Simulation summary

We ran r2SCAN+rVV10 on (O2)RuF5 (Immm) and found that its ⟨V_Bader⟩(Ru) is 9.7 Å³, its ⟨V_Bader⟩(O) is 15.1 Å³ and its ⟨V_Bader⟩(F) is 15.3 Å³.
We ran r²SCAN on Dy4B6O15 (C2/c) and found that its B/G ratio is 1.92, its longitudinal elastic wave velocity (vl) is 6.61 km s⁻¹, its vt is 3.66 km s⁻¹, its mean sound velocity vm is 4.08 km s⁻¹, its Debye characteristic temperature is 574 K and its minimum lattice thermal conductivity is 1.7 W m-1 K-1.